compound  space group  theory  result
RuPd4  I4/m  r²SCAN  ΔH_f 0.11 eV atom⁻¹
Y5Cu2Au  I4/mcm  r²SCAN  total spin moment (SOC included) 1.49 μB per formula unit
BaCo(PO4)2  #12  r2SCAN+U  largest magnetic moment from the spin density integrated over an atomic sphere 0.79 Bohr magnetons
PbCdIn2Cl6  #99  HSE06  calculated VBM–CBM gap 3.68 eV
La2CoFeO6  #225  r2SCAN+U  5d orbital population per La atom (occupied states) 1.1; barycentre of the filled part of the La 5d band referenced to the valence band edge E_v -2.92 eV; 4f orbital population per La atom (occupied states) 0.2; barycentre of the filled part of the La 4f band referenced to the valence band edge E_v -1.91 eV; 3d orbital population per Co atom (occupied states) 7.1; barycentre of the filled part of the Co 3d band referenced to the valence band edge E_v -1.90 eV
RbPuSeS  #160  r2SCAN+rVV10  electric field gradient V_zz at Rb -5.15 ×10²¹ V/m²; asymmetry parameter of the electric field gradient at Rb 0.04; modulus of the rubidium nuclear quadrupole coupling e²Qq/h 16.6 MHz; position of the highest-frequency peak in the rubidium NQR spectrum 8.32 MHz; electric field gradient V_zz at Se -1.99 ×10²¹ V/m²; asymmetry parameter of the electric field gradient at Se 0.76
CaPtSn3  #107  r²SCAN  R at λ = 450 nm 60 %; R at λ = 550 nm 58 %; R at λ = 633 nm 57 %; R at λ = 650 nm 56 %
Fe3Co4Zn  #123  r²SCAN  shortest Fe–Co bond length 2.43 Å; shortest Co–Zn bond length 2.48 Å
Ba2AuGa3  #69  r²SCAN  average Bader volume of Ba 29.0 Å3; average Bader volume of Au 32.8 Å3; average Bader volume of Ga 27.1 Å3
V2MnGe  Ama2  r²SCAN  on-site magnetic moment m_Mn 2.43 Bohr magnetons
SnSb2O6  #162  r2SCAN shifted to the HSE06 gap  real part of the refractive index at 589 nm with the electric field perpendicular to c 2.19; refractive index at 589 nm for light polarized along c 2.25
SrGeF  #166  r²SCAN  density-of-states mass of conduction electrons 0.14 m0; conduction band effective density of states N_c at room temperature 1.4e+18 cm⁻³; splitting between the lowest and second-lowest conduction bands 1.27 eV; hole effective mass 1.1 m0; density of states effective mass of holes 2.8 m0; effective density of states at the valence band edge at room temperature 1.2e+20 cm⁻³